Task: estimate the DFT (r2SCAN) result for YPu3O8 in R-3m, rhombohedral.
Answer: elongation of the equilibrium crystal shape 1.09, degree of flatness of the equilibrium particle shape 1, fraction of the Wulff shape covered by the predominant {hkl} family 79 %, mean specific surface energy of the Wulff polyhedron 0.87 J/m2 and sphericity of the Wulff shape 0.84